{"compound": "free-standing (001) slab of polar orthorhombic (Pca21) ZrO2 with 6 cation layers", "system": "c-axis polarization, 1×2 cell (53 Å²) containing 1 O vacancy and 2 Sc in place of Zr, the dopants in the outermost cation plane on the P+ side, with 2 OH⁻ adsorbed on P+ and 2 H⁺ on P−", "method": "one-shot HSE06 on r2SCAN+rVV10 orbitals and geometries", "remark": "not checked against measurements; includes a lasting rearrangement of the host", "solution energy of Sc taking up bixbyite Sc2O3 and giving off monoclinic ZrO2 [eV per Sc]": 0.017}
{"compound": "nitrided SiO2 on the 4H-SiC{0001} faces", "system": "C atom (bonded to 1 H at 1.11 Å and 3 Si at 1.86 to 1.90 Å; bonded to the added H; 1.1 Å into the 4H-SiC from the interface at the C face (000-1) of 4H-SiC) at interstitial H (charge 0; spin moment 1 μB; 2.1 Å into the 4H-SiC from the interface at the C face (000-1) of 4H-SiC) in a stack", "method": "PBEsol ΔSCF on HSE06 geometries", "remark": "atoms' shifts narrowly missed their lab check; one small model of the interface; the mean of any spin-split line", "C 1s binding energy shift with respect to the same atom without the defect [eV]": -2.05}
{"compound": "the first transition state in the aqueous cleavage of the Ga-O bond of Ga(OH)F(H2O)-OGa(OH)2(H2O) (a cluster model of Ga2O3) by HF", "system": "3 further explicit waters, etchant at 1 mol/L, a path on which the metal first binds the new group; at this point: Ga-F forms and H transfer", "method": "ωB97M-V/SMD//B3LYP-D4", "Ga-O WBO (bond to leaving group)": 0.48, "q_IAO(central Ga) [e]": 1.39, "IAO charge on the leaving O [e]": -0.83, "Ga-F Wiberg bond order (forming bond)": 0.16}
{"compound": "layered hexagonal (held flat) AlN with Ca on 16.7% of the cation sites and Si on 16.7% of the cation sites", "system": "clamped to the wurtzite phase's (0001) plane at 0% biaxial strain, one quasi-random Al32Ca8Si8N48 cell", "method": "HSE06 on r2SCAN+rVV10 geometries", "remark": "not checked against measurements", "film energy relative to the wurtzite-type film [meV per formula unit]": 483.9}
{"compound": "one oxygen atom introduced into the amorphous Ti42C17N41 structure", "system": "no ZPVE, mean of per-cell values", "method": "RPBE on rescaled r2SCAN geometries", "remark": "not checked against measurements; a most stable site has a host atom moved to another place, and a lower one may have been missed; a cell of the glass isn't fully settled; a learned potential made the glass", "lowest site solution energy per atom referenced to gaseous O2 in its triplet state [eV]": -3.36}
{"compound": "Ag substituting for Al at the coincidence interface of Al-terminated θ-CuAl2(001) with two sheets of graphene", "system": "substituting for Al 1.4 Å from the interface plane, one solute atom per 1.08 nm², matched at 3:20 surface cells, rotated by 15°, graphene strained by 3.5% and -0.4%", "method": "r2SCAN+rVV10", "remark": "not checked against measurements; an idealized interface, with no sites tried inside the graphene", "E_seg relative to a substitutional site in bulk CuAl2 (negative if bound) [eV]": -0.26}
{"compound": "reaction 5 Ti(N(CH3)2)2Cl2(g) + 19 SiH2Cl2(g) → Ti5Si3(s) + 16 SiHCl3(g) + 10 CH3NCH2(g) + 16 H2(g)", "method": "ωB97M-V with measured sublimation enthalpies and rev-vdW-DF2's formation energy of the solid", "remark": "this method missed its lab check", "enthalpy of reaction at 298 K [eV]": 9.65}
{"compound": "uncovered (0001) face of ruthenium", "system": "band of the Ru-C stretch of C bonded to O and Ru (one mode per cell) at the reacting site before the step W(CO)5* → W(CO)4* + CO* (earlier: W(CO)6 dissociates at its bond to CO), lateral cell size 1.0 nm²", "method": "r2SCAN+rVV10", "mean bond distance of the stretching bonds [Å]": 1.883, "Cartesian spring constant between the bonded atoms along the internuclear axis [eV/Å²]": 10.9}
{"compound": "alpha-Al2O3", "space_group": "R-3c", "system": "interstitial Rh, in its lowest form at each charge", "method": "DD-r2SCAN", "remark": "the supercell may bias an open shell's anisotropy; not checked against measurements", "lowest of the three principal elastic dipole components, charge +2, Fermi level pinned to the VBM (positive = lattice dilation) [eV]": 16.1, "middle principal elastic dipole moment at charge +2, Fermi level at VBM (sign convention: positive expands the crystal) [eV]": 19.9, "P_1 in the +2 charge state for E_F = E_v (elastic dipole principal values ordered P_1 ≥ P_2 ≥ P_3, positive for dilatation of the crystal) [eV]": 46.0}
{"compound": "aminated m-HfO2(001) (3.8 μ-NH2 nm⁻², 3.8 μ-OH nm⁻²)", "system": "surface N atom (bonded to 2 H and Hf, and to Cl of the adsorbate; 0.5 Å above the adsorbate-free surface's top heavy atom) beside intact adsorbed Cl2, 0.95 nm⁻² coverage", "method": "r2SCAN on r2SCAN+rVV10 geometries", "remark": "the surface is metastable, as it has a lower form; at best metastable, as a reacted form is lower; a bond of the surface opens", "Bader atomic charge q(N) in the electronic ground state [e]": -1.14, "final-state partial charge on N from Bader analysis, including the charge of the core hole [e]": -1.20}
{"compound": "bare Al(111)", "system": "surface Al atom (bonded to 8 Al, and to O of the adsorbate; 0.3 Å above the adsorbate-free surface's top heavy atom; one of 2 alike) beside the adsorbed product of the step Cu(acac)2 → Cu(acac)* + acac*, coverage 0.91 per nm²", "method": "r2SCAN+rVV10", "remark": "the product may have lower forms", "shortest Al–Al bond [Å]": 2.77, "maximum Al–Al bond length [Å]": 3.01, "Al–O(ads) bond length [Å]": 1.83}
{"compound": "single platinum adatom supported on monolayer PtSe2 in the 1T phase", "method": "r2SCAN+rVV10", "remark": "this method missed its lab check on barriers", "adatom migration barrier for hopping in the most favorable direction [eV]": 0.091}